Simulation summary

When the LaNi<sub>4</sub>Si (131) surface (#65) (spin-unpolarized) is calculated with LDA, the specific surface energy is 1.86 J/m².

We ran LDA on the (10-17) surface of CaHf(BO3)2 (R-3) and found that its specific surface energy is 0.96 J/m².

When the (0001) surface of Ti3Bi2 (R-3m) is calculated with r2SCAN, the specific surface energy is 0.83 J/m².

When the CeThCN (10-14) surface (#160) is calculated with r2SCAN, the specific surface energy is 0.90 J/m².

We ran r2SCAN+rVV10 on the Zn<sub>2</sub>Sn<sub>2</sub>As<sub>3</sub>P (310) surface (#5) and found that its specific surface energy is 0.91 J/m².

When the VNi<sub>6</sub>Ge (111) surface (#123) is calculated with r2SCAN, the specific surface energy is 2.29 J/m².

We ran r2SCAN on the Zr<sub>6</sub>Pd<sub>7</sub>Al<sub>16</sub> (331) surface (#225) and found that its specific surface energy is 1.81 J/m².

We ran r2SCAN on the Sr<sub>8</sub>Zr<sub>7</sub>RuO<sub>24</sub> (201) surface (#2) and found that its specific surface energy is 1.34 J/m².